Within HSEsol+SOC, VPdPt (Pmmn) (2 + 2 superlattice) is found to have a computed energy gap of 0.00 eV.
Within optB88-vdW, Cu3AsSe4 (P-43m) is found to have a computed energy gap of 0.00 eV. Measurements on Cu3AsSe4 (I-42m) find a band gap of 0.88 eV (298 K).
Within revTPSS, RbScSeS (Pm) (1:1 superlattice) is found to have a computed energy gap of 1.67 eV.
LaNbVSi2C (P4/mmm) (1:1 superlattice) was studied in OFR2, where its computed energy gap equals 0.00 eV.
Within r2SCAN, LaPdAl2 (Cmcm) is found to have a computed energy gap of 0.00 eV.
Within HSE06, Cr3Mo3Ge2 (R-3) (2:2 superlattice) is found to have a computed energy gap of 0.00 eV.
Within r2SCAN, Hf2O (P-3m1) is found to have a computed energy gap of 0.00 eV.
CaRhSiN (P4/nmm) was studied in TPSS, where its computed energy gap equals 0.00 eV.
Within r2SCAN, Cu5Al (P-62m) is found to have a computed energy gap of 0.00 eV.
Within HSE06+D3(BJ), a two-dimensional (2D) nanosheet of InSb2Te4 is found to have a computed energy gap of 0.00 eV.
Within optB88-vdW, CdInSbSe (R3m) is found to have a computed energy gap of 0.00 eV.
LaYRh2In4 (C2/m) (2:2 superlattice) was studied in vdW-DF-cx, where its computed energy gap equals 0.00 eV.
Within TM, MgLaGa4 (F-43m) is found to have a computed energy gap of 0.00 eV.
Cd2C3 (C2/m) was studied in PBEsol, where its computed energy gap equals 0.28 eV.
Within rev-vdW-DF2, TaNbSe2S2 (Pm) (2:2 superlattice) is found to have a computed energy gap of 0.00 eV.
Within sX-LDA, AgAu (Pm-3m) (1:1 superlattice) is found to have a computed energy gap of 0.00 eV.